Task: estimate the r²SCAN result for La2AgSn2 (P4/mbm, tetragonal).
Answer: ΔH_f -0.68 eV/atom

Q: What does r2SCAN+rVV10 give for YSc2Te4 (Cmcm, orthorhombic)?
A: The number of 4d electrons per yttrium atom in filled states is 1.9, the number of 3d electrons per scandium atom in filled states is 1.8, the centre of gravity of the occupied Sc 3d states with respect to the Fermi energy is -3.29 eV, the number of 5s electrons per tellurium atom in filled states is 1.7, the centre of gravity of the occupied Te 5s states with respect to the Fermi energy is -12.29 eV and the number of 5p electrons per tellurium atom in filled states is 4.7.

Q: What does r²SCAN give for ScCu3Zn2 (P6_3/mmc, hexagonal)?
A: The R at λ = 450 nm is 42 %, the R at λ = 550 nm is 58 %, the R at λ = 633 nm is 67 % and the R at λ = 650 nm is 68 %.

Q: What does r²SCAN give for PdGa6 (Cmcm, orthorhombic)?
A: The mean Bader effective charge Q_B of Pd is -0.82 e and the mean Bader effective charge Q_B of Ga is 0.14 e.

Q: What does HSE give for KCuNiSe3 (P2_1/m, monoclinic)?
A: The highest Ni on-site moment magnitude within atom-centered spheres is 0.91 Bohr magnetons, the highest Se on-site moment magnitude within atom-centered spheres is 0.15 Bohr magnetons and the highest Cu on-site moment magnitude within atom-centered spheres is 0.11 Bohr magnetons.

Task: estimate the r²SCAN result for Hf2ZrPt2 (P4/mbm, tetragonal).
Answer: average Bader volume of Hf 14.2 Å3, average Bader volume of Zr 18.3 Å3 and average Bader volume of Pt 25.5 Å3

Task: estimate the r²SCAN result for HfPt2 (Cmcm, orthorhombic).
Answer: theoretical electronic band gap E_g with SOC included 0.00 eV

Task: estimate the r²SCAN result for Hf4CuInN2 (P-6m2, hexagonal).
Answer: abs. cross section per particle volume (small sphere in water, 400–700 nm) 16 μm²/μm³ and abs. cross section per particle volume (small sphere in water, 700–1350 nm) 4.1 μm²/μm³

Task: estimate the r²SCAN result for Sc2SbSe (Pnma, orthorhombic).
Answer: average interband ε₂ between 800 and 2500 nm 16

Task: estimate the r²SCAN result for ZrZn2Sn (P4/mmm, tetragonal).
Answer: mean Bader effective charge Q_B of Zr 1.24 e, mean Bader effective charge Q_B of Zn -0.32 e and mean Bader effective charge Q_B of Sn -0.59 e

Q: What does r²SCAN give for NiPt4Ga (Cmmm, orthorhombic)?
A: The rigidity modulus is 76.2 GPa, the modulus of elasticity in tension is 206 GPa, the Poisson's ratio ν is 0.36, the mass density is 17.6 g/cc, the bulk modulus B is 237 GPa and the universal anisotropy factor A_U is 0.59.

Q: What does r²SCAN give for CaMn4Sn6 (I-42m)?
A: The net magnetic moment μ is 0.00 μB per atom.

Task: estimate the r²SCAN result for Hf2TiNbO (P4/mmm).
Answer: L* 79, CIE 1976 a* coordinate 0.00, b* 4 and chroma C* 4

Task: estimate the r²SCAN result for Y5Ru2Sn (I4/mcm, tetragonal) (remark: metallic, and in good metals electrons carry most of the heat).
Answer: Pugh's ratio B/G 2.72, speed of sound (longitudinal) 3.91 km s⁻¹, transverse sound velocity 1.94 km s⁻¹, Debye velocity 2.18 km s⁻¹, Debye temp. 221 K and minimum lattice thermal conductivity κ_min 0.50 W/mK

Q: What does r²SCAN give for Sr6Ag2In (Immm, orthorhombic)?
A: The nearest-neighbour Ag–Ag distance is 2.84 Å, the shortest Sr–Ag bond length is 3.24 Å and the shortest Sr–In bond length is 3.55 Å.

Task: estimate the r²SCAN result for Ni3MoTe4 (P-43m).
Answer: real part ε_1 of the complex permittivity for 633 nm light 7.0 and Im(ε) at 633 nm 18

Task: estimate the r²SCAN result for Zr2CrRh (P4/mmm).
Answer: imaginary part of the interband dielectric function at 3 eV 16 and imaginary part of the interband dielectric function at 5 eV 13

Task: estimate the r²SCAN result for Sr2Ni4GeAs3 (P-4m2, tetragonal).
Answer: electronic density of states at the Fermi level N(E_F) 0.58 per eV per atom

Task: estimate the r2SCAN+SOC result for C14H11IN2S (P-1).
Answer: VB spin splitting 0.00 meV, valence-band spin-splitting coefficient α 0.00 eV Å, conduction-electron spin splitting 0.00 meV and spin-splitting coefficient α for conduction electrons 0.00 eV Å

Q: What does r²SCAN give for Ba3(BO3)P (P63/mmc)?
A: The Pugh's ratio B/G is 1.65, the speed of sound (longitudinal) is 4.38 km s⁻¹, the transverse sound velocity is 2.54 km s⁻¹, the Debye velocity is 2.82 km s⁻¹, the Debye temp. is 297 K and the minimum lattice thermal conductivity κ_min is 0.66 W/mK.

Q: What does r2SCAN+rVV10 give for Tl2AgTaS4 (P2_1/c, monoclinic)?
A: The Pugh's ratio B/G is 2.70, the speed of sound (longitudinal) is 2.63 km s⁻¹, the transverse sound velocity is 1.31 km s⁻¹, the Debye velocity is 1.47 km s⁻¹, the Debye temp. is 148 K and the minimum lattice thermal conductivity κ_min is 0.33 W/mK.

Q: What does r2SCAN+rVV10 give for FeCrSe4 (C2/m, monoclinic) (remark: metallic, and in good metals electrons carry most of the heat)?
A: The Pugh's ratio B/G is 2.34, the speed of sound (longitudinal) is 3.23 km s⁻¹, the transverse sound velocity is 1.69 km s⁻¹, the Debye velocity is 1.89 km s⁻¹, the Debye temp. is 207 K and the minimum lattice thermal conductivity κ_min is 0.50 W/mK.

Q: What does r2SCAN+rVV10 give for Ni2BiS (Pmma, orthorhombic)?
A: The electric field gradient (EFG) V_zz at bismuth nuclei is -70.0 ×10²¹ V/m², the Bi quadrupolar asymmetry parameter η_Q is 0.08, the absolute value of the nuclear quadrupole coupling constant of bismuth is 715 MHz, the highest nuclear quadrupole resonance frequency of bismuth is 119 MHz, the electric field gradient (EFG) V_zz at sulfur nuclei is 2.31 ×10²¹ V/m² and the S quadrupolar asymmetry parameter η_Q is 0.82.

Q: What does HSE give for K2Pb2US6 (C2/m, monoclinic)?
A: The theoretical min. direct gap is 2.03 eV, the theoretical electronic band gap E_g with SOC included is 1.74 eV and the theoretical direct band gap with SOC is 1.77 eV.